orthorhombic Au4RhRu3 (space group C222, No. 21) by DFT-PBEsol -> density 16.47 g/cm³, mean distance to the nearest neighbour 2.750 Å, lattice constant a 5.525 Å, lattice constant b 7.884 Å, lattice constant c 5.529 Å, mean distance from Rh to its 12 nearest neighbours 2.775 Å
cubic HK3Te (space group Pm-3m, No. 221) by DFT-PBEsol -> formation energy -0.70 eV per atom
trigonal Ag2Ga2LaSr (space group P-3m1, No. 164) by HISS+SOC -> density of states within about 0.2 eV of the Fermi level 0.605 states/eV per atom
tetragonal Co3Fe2Ni (space group P4mm, No. 99) by GAM -> density of states within about 0.2 eV of the Fermi level 1.035 states/eV per atom, spin polarisation near the Fermi level -71.78 %, largest spin moment on one atom 2.852 μB
tetragonal AuNb7 (space group P4/mmm, No. 123), at p = 4 GPa by hybrid DFT (HSE06) (remark: without LO-TO splitting) -> highest zone-center phonon frequency 256 cm⁻¹
Cu2GeSSe2 (space group Cmc21) by B3LYP -> theoretical band gap 1.26 eV
orthorhombic Cd2Mg2S3Te (space group Cmmm, No. 65) by AM05 -> formation energy -0.79 eV per atom
hexagonal N (space group P6_3/mmc, No. 194), at p = 0.5 GPa by HSE06+D3 (remark: doubtful: two programs disagree under rVV10) -> volume 19.7 Å³ per atom
CdIn2SiO6 (space group R3) by MACE-MPA-0+D3(BJ) (machine-learned potential) -> bulk modulus 162 GPa
orthorhombic CsPSSe2 (space group Immm, No. 71) by hybrid DFT (HSE06) -> lattice constant a 7.534 Å, lattice constant b 9.636 Å, lattice constant c 9.891 Å, density 3.273 g/cm³, mean distance to the nearest neighbour 2.474 Å, shortest distance from S to its first shell of neighbours 2.141 Å
Re3Al2Si4 (space group C2) by DFT-PBEsol -> elastic Debye temperature 504.1 K
Ca3IrAl3Si2 (space group P-62m) by hybrid DFT (HSE06) (remark: doubtful: it includes the strain energy of another functional's geometry) -> formation energy -0.58 eV per atom
rhombohedral Al4AsNP2 (space group R3m, No. 160) by GFN1-xTB (tight binding) -> elastic constant C44 26.97 GPa, Poisson's ratio (Hill average) 0.320, Vickers hardness (empirical estimate) 4.489 GPa, longitudinal speed of sound in a polycrystal 6.350 km/s, transverse speed of sound in a polycrystal 3.268 km/s, elastic Debye temperature 406.2 K
Hg2Zn2TeS3 (space group Cm) by optPBE-vdW -> formation energy -0.42 eV per atom
SbTe3 (space group P4/mmm) by hybrid DFT (HSE06) (remark: doubtful) -> density of states within about 0.2 eV of the Fermi level 0.439 states/eV per atom, mean Fermi velocity 14.41 10⁵ m/s
tetragonal MoNTi (space group P4/nmm, No. 129) by DFT (r2SCAN) -> volume 11.8 Å³ per atom